formula & symmetry & system & theory & remark & surface energy per unit area [J/m²] \\
\hline
Ni5Si & Cmmm & (010) surface & DFT-r2SCAN & - & 2.40 \\
YCo2Cu3 & Pmma & (201) surface & DFT-r2SCAN & - & 1.63 \\
SnHgBaTe4(1 0 0) & Fdd2 & - & r²SCAN+rVV10 & - & 0.43 \\
AuCu2AsS4(1 1 2) & I-42m & - & r²SCAN+rVV10 & - & 0.44 \\
Ga2Co2Gd(1 1 4) & I4/mmm & - & DFT-r2SCAN & - & 1.51 \\
CdHgMg2Te4(11-23) & R3m & - & r²SCAN+rVV10 & - & 0.46 \\
Al2Co4FeZr(1 0 0) & P4/mmm & - & DFT-r2SCAN & - & 2.22 \\
PtBe2B2 & Aea2 & (011) surface & DFT-r2SCAN & may be polar & 1.84 \\
InBiSe2(5 1 1) & C2/m & - & r²SCAN+rVV10 & perhaps lowered by a distortion & 0.38 \\
B6O3N4(1 0 0) & Fdd2 & - & DFT-r2SCAN & may be polar & 4.18 \\
Ga8PdMn2(2 1 0) & P4/mmm & - & DFT-r2SCAN & - & 1.08 \\
V2TiO4(0 1 1) & Imma & - & r²SCAN+U & - & 1.58 \\